Simulation summary

In2O3: In2O3 with 3 O and 1 H added, in charge state −1, structure b05f86
functional: r²SCAN
energy relative to the initial configuration: -0.26 eV

10^17.75 cm⁻³ P-doped CdTe from growth at 1000 °C and anion share 0.2
functional: HSE (33% exact exchange) defect energies in mass action
log₁₀(p/cm⁻³): 17.61
log10(compensating charge concentration [cm^-3]): 16.55
thermodynamic supersaturation: -0.588 eV

gamma-Mg2SiO4, (1 0 0)-oriented surface
functional: r²SCAN
surface energy: 1.61 J/m2

Ca2LaVO6 in Cmc21
functional: r²SCAN
magnetization M: 0.00 μB/atom

half-Heusler IrZrSb, no spin
functional: r²SCAN
V/N: 21.1 A^3/atom

(Mg, Ag)-codoped CuGaO2 (10^20.7 and 10^17.4 cm⁻³, respectively) grown at 1100 °C and a hydrogen partial pressure of 10^−0.5 bar with anion share 0.6 and copper share 1
functional: r²SCAN
remark: hydrogen from H2 or its compound with the anion, whichever gives it the lower chemical potential
log₁₀(p/cm⁻³): 20.28
thermodynamic supersaturation: -0.602 eV

PtGdP in P-6m2, face: (0 0 1)
functional: PET-OMat, on slabs that it relaxed and DFT didn't
area-weighted surface energy ⟨γ⟩ from the Wulff construction (MLIP-relaxed slabs, no DFT relaxation): 0.98 J/m2
A_hkl/A_total of the dominant {hkl} form in the Wulff construction (MLIP-only slab relaxation): 96 %
equilibrium crystal shape (ECS) flatness with MLFF-only slab relaxation: 1.19
elongation ratio of the Wulff construction (ML-potential-relaxed slabs, no DFT relaxation): 1
sphericity Ψ of the Wulff construction from MLIP-relaxed slabs without DFT relaxation: 0.89
relative area of {001} on the equilibrium crystal shape (ECS), from slabs optimised with an ML interatomic potential alone: 2 %

Ba2Ge in Pnma, (0 1 1)-oriented surface
functional: r²SCAN+rVV10
surface energy: 0.60 J/m2